DFT results

According to rVV10, S3Se3Sn2Ti in No. 156 has a second-order elastic constant C33 of 35.87 GPa, a second-order elastic constant C44 of 8.35 GPa and an isotropic Poisson ratio (VRH) of 0.281. According to DFT-HSE06, Mo5TaV2 in No. 139 has a second-order elastic constant C33 of 472.8 GPa, a second-order elastic constant C44 of 62.57 GPa, an isotropic Poisson ratio (VRH) of 0.342, a longitudinal sound speed in the polycrystalline material of 6.025 km s⁻¹, a transverse elastic wave velocity in the polycrystal of 2.951 km s⁻¹ and a Debye temperature ΘD from the average sound velocity of 399.9 K. At the DFT-PBEsol level, ordered Ta0.5Nb0.5Pd in No. 123 shows a second-order elastic constant C33 of 357.6 GPa, a second-order elastic constant C44 of 127.2 GPa, an unscreened plasma energy averaged over polarisation directions of 6.420 eV, a Drude ħω_p (ab-plane component) of 6.337 eV, an intraband plasma energy for polarisation parallel to the c axis of 6.582 eV and a ρ × λ (directional average) of 7.227 10⁻¹⁶ Ω m². According to DFT-HSE06, BaGa2Mg4Sn in No. 123 has a second-order elastic constant C33 of 76.22 GPa, a second-order elastic constant C44 of 36.04 GPa, an isotropic Poisson ratio (VRH) of 0.211, a longitudinal sound speed in the polycrystalline material of 4.502 km s⁻¹, a transverse elastic wave velocity in the polycrystal of 2.724 km s⁻¹ and a Debye temperature ΘD from the average sound velocity of 302.7 K.